Simulation summary

When a (001) film of Ti2NbGe6 (approximately 14 Å in thickness, {0001}-oriented in the parent hexagonal frame, zirconium in place of the outermost titanium) is calculated with HISS, the DOS within ~0.2 eV of EF is 0.367 states/eV per atom. We ran HSE06+D3(BJ) on a sheet of trigonal SbSe2 [P-3m1] (1L) and found that its DOS within ~0.2 eV of EF is 0.592 states/eV per atom.